First-principles data

Crystal  Theory  Remark  Result
CH₃N* → CH₂N* + H* on Ru(0001)  optB88-vdW//rev-vdW-DF2  the same calculation in rev-vdW-DF2 missed its lab check  activation energy from the adsorbed reactant 0.79 eV
BCl₃* → BCl₂* + Cl* on Mo(321)  RPBE//rev-vdW-DF2  a reactant or product has no intact minimum  activation energy from the adsorbed reactant 0.04 eV; apparent activation barrier, referenced to the gas-phase reactant -1.26 eV